Computed values

Br4CdNa2 [Cmmm] (-1.5% strain applied along the [001] axis) was studied in HSE06, where its longest distance from Cd to its first shell of neighbours equals 2.806 Å and its mean transverse strain equals 0.428 %.

Within HSE06, Ag2CdS2Se2Si [C2] (-1.6% strain applied along the [010] axis) is found to have a longest distance from Cd to its first shell of neighbours of 2.667 Å and a mean transverse strain of 0.651 %.

Within r2SCAN, CdO5RhSr2 [Immm] (-0.75% (001) biaxial strain) is found to have a longest distance from Cd to its first shell of neighbours of 2.939 Å and a strain normal to the (001) plane of 0.405 %.

Within r2SCAN, Cd5Mg2STe6 [Cm] (+1% strain applied along the [010] axis) is found to have a longest distance from Cd to its first shell of neighbours of 2.853 Å and a mean transverse strain of -0.344 %.

Within PBEsol, CdMnS2 [Cm] (-0.5% (100) biaxial strain) is found to have a longest distance from Cd to its first shell of neighbours of 2.520 Å and a strain normal to the (100) plane of 0.494 %.

Within HSE06, Cd2SSe3Sn [Cm] (+1.2% strain applied along the [001] axis) is found to have a longest distance from Cd to its first shell of neighbours of 2.674 Å and a mean transverse strain of -0.321 %.

ordered CdS0.6Te0.4 [Imm2] (+1.5% (010) biaxial strain) was studied in HSE06, where its longest distance from Cd to its first shell of neighbours equals 2.832 Å and its strain normal to the (010) plane equals -1.299 %.

Within r2SCAN, CdSSeSn [P2/m] (-1.6% (001) biaxial strain) is found to have a longest distance from Cd to its first shell of neighbours of 2.842 Å and a strain normal to the (001) plane of 1.626 %.

Within HSE06, Ag3Cd2CuGe2S2Te6 [P1] is found to have a longest distance from Cd to its first shell of neighbours of 2.902 Å.

Within HSE06, ordered Mg0.5Cd0.5Se [Amm2] (+1% (100) biaxial strain) is found to have a longest distance from Cd to its first shell of neighbours of 2.792 Å and a strain normal to the (100) plane of -0.631 %.

Within r2SCAN, ordered AgCdIn0.5Ga0.5 [Pm] (+2.4% (001) biaxial strain) is found to have a longest distance from Cd to its first shell of neighbours of 3.492 Å and a strain normal to the (001) plane of -1.905 %.

Within HSE06, CdCu2GeS2Te2 [Fmm2] (+0.75% strain applied along the [001] axis) is found to have a longest distance from Cd to its first shell of neighbours of 2.786 Å.

Cd5HgO6 [C2/m] (-0.8% (001) biaxial strain) was studied in r2SCAN, where its longest distance from Cd to its first shell of neighbours equals 2.384 Å and its strain normal to the (001) plane equals 0.878 %.

MgCd3Se3Te [Pmm2] (+1% biaxial strain in the (001) plane) was studied in r2SCAN, where its longest distance from Cd to its first shell of neighbours equals 2.991 Å and its strain normal to the (001) plane equals -0.760 %.

ordered Cd0.125Hg0.125Zn0.75Te [Cm] (+3% strain applied along the [010] axis) was studied in r2SCAN, where its longest distance from Cd to its first shell of neighbours equals 2.822 Å and its mean transverse strain equals -0.860 %.

Cd2Mg3S3Se2 [Imm2] (+0.8% biaxial strain in the (010) plane) was studied in r2SCAN, where its longest distance from Cd to its first shell of neighbours equals 2.644 Å and its strain normal to the (010) plane equals -0.747 %.

Within HSE06, CdPb3SeTe3 [Cm] (pressurized to 4 GPa) is found to have a longest distance from Cd to its first shell of neighbours of 3.135 Å and a change in volume of -8.656 %.

Within r2SCAN, Cd2PbRb2Se4 [C2/m] (pressurized to 2 GPa) is found to have a longest distance from Cd to its first shell of neighbours of 2.782 Å and a change in volume of -6.469 %.

Cd4HgMgSe4Te2 [Pmm2] (pressurized to 6 GPa) was studied in HSE06, where its longest distance from Cd to its first shell of neighbours equals 2.722 Å and its change in volume equals -9.847 %.

ordered Cs2Zn0.5Cd0.5SbH [Pm] (+0.5% strain applied along the [001] axis) was studied in HSE06, where its longest distance from Cd to its first shell of neighbours equals 1.869 Å.

Within r2SCAN, ordered Cd0.2Hg0.2Zn0.6Se [Imm2] is found to have a longest distance from Cd to its first shell of neighbours of 2.638 Å.

AgAlCdTe3 [Cm] (+0.8% (001) biaxial strain) was studied in HSE06, where its longest distance from Cd to its first shell of neighbours equals 2.882 Å and its strain normal to the (001) plane equals -0.860 %.

CdHgZn2Te4 [Cm] (+0.5% biaxial strain in the (001) plane) was studied in r2SCAN, where its longest distance from Cd to its first shell of neighbours equals 2.832 Å and its strain normal to the (001) plane equals -0.521 %.

Within PBEsol, CdCsErTe3 [Cmcm] (+0.75% strain applied along the [001] axis) is found to have a longest distance from Cd to its first shell of neighbours of 2.834 Å and a mean transverse strain of -0.169 %.

C10H10Cl2CdN6O2 [P-1] (pressurized to 3 GPa) was studied in r2SCAN+D3(BJ), where its longest distance from Cd to its first shell of neighbours equals 2.577 Å and its change in volume equals -10.59 %.

Within r2SCAN+D3(BJ), Cd3Hg5O8 [P1] (at 2 GPa) is found to have a longest distance from Cd to its first shell of neighbours of 2.441 Å and a change in volume of -2.229 %.

Ba2Cd2Cu2Te5 [P1] (pressurized to 1 GPa) was studied in HSE06, where its longest distance from Cd to its first shell of neighbours equals 3.106 Å and its change in volume equals -3.139 %.